Simulation summary

- cubic RuAl [Pm-3m, No. 221], unsupported Ø 1.84 nm nanowire with [100] axial orientation, made, 60-atom Al$_{30}$Ru$_{30}$ repeat unit, axial transport at 300 K: RPBE on rescaled r2SCAN geometries (remark: not checked against measurements; functionals differ widely on its moments; the k-mesh may miscount a channel) ballistic conductance (Fermi level shifted by -0.2 eV) 37.5 G₀, ballistic conductance (Fermi level shifted by -0.1 eV) 36.4 G₀, ballistic conductance (Fermi level shifted by +0.1 eV) 33.0 G₀, ballistic conductance (Fermi level shifted by +0.2 eV) 32.1 G₀
- gaseous Ru(MeCp)(NH2)⁺, doublet, cation of: amido(methylcyclopentadienyl)ruthenium: ωB97X-D3(BJ) Hirshfeld charge on the Ru atom 0.60 e, Hirshfeld charge on the methylcyclopentadienyl ligand 0.39 e, Hirshfeld charge on the amido ligand 0.00 e, Hirshfeld spin population on the Ru atom 0.80, Hirshfeld spin population on the methylcyclopentadienyl ligand 0.04, Hirshfeld spin population on the amido ligand 0.16
- freestanding HfO$_{2}$ membrane with (100) faces and 8 cation layers, derived from the monoclinic P21/c polymorph, before adsorption: r2SCAN on r2SCAN+rVV10 geometries (remark: not checked against measurements) surface energy (mean of both faces) 2.0 J/m2, energy relative to the bulk monoclinic (P21/c) phase 416.8 meV per cation, magnitude of the difference between its faces' vacuum levels 0.00 eV
- Ta(CH$_{3}$)$_{2}$(NH)Cl$_{2}$* + H* → Ta(CH$_{3}$)(NH)Cl$_{2}$* + CH$_{4}$* on the N-terminated ε-TaN(10-11) surface: harmonic transition-state theory on optB88-vdW//rev-vdW-DF2 (remark: the same calculation in rev-vdW-DF2 missed its lab check on barriers; a lower path, on which other bonds change too, may exist; a reactant or product has no intact minimum) log10 of the backward rate constant in s⁻¹ (300 °C, per site at unit coverages) -9.7
- XeF$_{2}$(ads) on a-SiO$_{2}$, Si-CH$_{3}$ site density 4.1 /nm², 0.69 intact molecules per nm²: ωB97M-V//r2SCAN+rVV10 (remark: not checked against measurements; one small patch, and a learned potential made the glass; at best metastable, as a reacted form is lower in r2SCAN+rVV10) adsorption energy (negative if bound) -0.53 eV
- the reaction CH3C(O)CHCCHC* + O* → CH2C(O)CHCCHC* + OH* on Ir(111): optB88-vdW//rev-vdW-DF2 (remark: the same calculation in rev-vdW-DF2 missed its lab check; the barrier may be too low, as DFT didn't follow the whole path) activation barrier from the separately adsorbed reactants 1.06 eV
- Cu at the Σ3 (112)[1-10] symmetric tilt grain boundary (coherent twin) in bcc Mo, substituting for Mo, 8.22 solute atoms per nm²: PBEsol + Landauer transport (remark: the same calculation in r2SCAN missed its lab check on pure metals' clean boundaries; may not be converged) specific resistance added to the clean boundary's 0.193 fΩ m², specific resistance 0.842 fΩ m², mean electron reflection probability 51.1 %, Landauer conductance per area 0.6070 ×10¹⁵ S/m²
- gas-phase dissociative electron attachment e⁻ + Ru(EtCp)Et → Ru(EtCp) + C2H5⁻: PBE0-D3(BJ)//ωB97X-D3(BJ) (remark: not checked against measurements) thermochemical threshold energy at 0 K 3.48 eV
- FE BaTiO$_{3}$ (tetragonal, P4mm, (001) orientation) between the Co-terminated faces of two CoAl(001) electrodes shorted together, 16 cation planes thick, ending in TiO2 below and BaO above, CsCl-type CoAl strained to fit the film, abrupt single-domain model, polarized toward the top interface, at the interface that the polarization points toward: r2SCAN+rVV10 (remark: not checked against measurements) distance from the film's outermost cations to the electrode's first plane 2.26 Å, buckling of the electrode's first plane 0.24 Å, Bader charge of the nearer half of the electrode -0.31 e/nm², mean Bader charge of the film's outermost O -1.25 e, greatest height of the film's O beyond its outermost cations 0.08 Å
- Al(CH3)Cl2(a) → AlCl2(a) + CH3(a) on the rhodium (211) surface: harmonic transition-state theory on RPBE//rev-vdW-DF2 log10 of the forward rate constant in s⁻¹ (200 °C) 12.1, log10 of the forward rate constant in s⁻¹ (300 °C) 12.2, log10 of the forward rate constant in s⁻¹ (400 °C) 12.2, log10 of the backward rate constant in s⁻¹ (300 °C, per site at unit coverages) 7.3, log10 of the reaction probability per collision from the gas (300 °C) 0.0
- aqueous cleavage of the Si-Si bond of Si(SiH3)(NH2)(OH)-SiH3 (a cluster model of silicon with nitrogen) by OH⁻, microsolvated by 3 extra waters, 1 mol/L etchant, associative route: ωB97M-V/SMD//B3LYP-D4 (remark: this method missed its lab check) Gibbs energy barrier at 25 °C (largest rise from the reactants or any minimum reached first) 47.4 kJ/mol, log10 of the Eyring rate per bond in s⁻¹ (25 °C, 1 mol/L of etchant) 4.5, log10 of the second-order Eyring rate constant per bond in L mol⁻¹ s⁻¹ (25 °C, dilute limit) 5.8
- (0001) surface of β-Si$_{3}$N$_{4}$ covered with NH$_{2}$ (6.0 nm⁻²) and NH (6.0 nm⁻²), reaction N-SiH2(NEt2)* + NH2 → N-SiH(NEt2)* + NH3 (hydrogen abstraction by a radical; following N-H* + SiH2(NEt2)2 → N-SiH2(NEt2)* + HNEt2; the grafted Si is bonded to one NH of the surface), in-plane supercell area of 1.50 nm²: HSE06-D3(BJ)//r2SCAN+rVV10 (remark: not checked against measurements) reaction energy (from the separated reactants to the separated products) -0.91 eV, reaction energy (from the separated reactants to the adsorbed products, before desorption) -1.24 eV, desorption energy of the gaseous product 0.33 eV